Computed values

1. silicon (100) surface, 2×1 dimer reconstruction, with one hydrogen atom on each dimer atom, reaction AcOH → OAc* + H* (by O-H scission, opening one of the surface's Si-Si bonds; AcOH = acetic acid), 1.18 nm² cell: ωB97M-V//r²SCAN+rVV10 (remark: r2SCAN+rVV10 missed its lab check on barriers) activation barrier (from the adsorbed state) 1.62 eV, transition-state energy (relative to the separated reactants) 1.19 eV